First-principles data

Crystal & Space group & Case & Method & Remark & Result \\
\hline
amorphous-phase Hf₂Si₂O₅N₂ & - & reaction Si-N + H2 → Si-H + H-N of one molecule with one Si-N bond, at one 1.74 Å bond picked as typical, with the attacked Si bonded to 1 O and 3 N, and the leaving N to 2 Si and 1 Hf at angles of 91° and 138° to the bond & r²SCAN on r²SCAN+rVV10 geometries & barely checked against measurements; a learned potential made the glass; other bonds change too; probably about 0.2 eV too low, to judge by coupled cluster on molecules; the search is unsure in glasses with a metal; the attacked bond doesn't fully break & energy of the activated complex relative to the free gas and the bare glass 2.73 eV; barrier height from the molecule's lowest-energy configuration adjacent to the bond 2.84 eV \\
2H-WS2 & P63/mmc & interstitial Mn & HSE06 & a lower state may be missing; may be too deep; less sure for a partly filled d or f shell; a less sure level; this method missed its lab check & ε(0/+) − E_v 1.59 eV; E_c − ε(0/+) 0.00 eV \\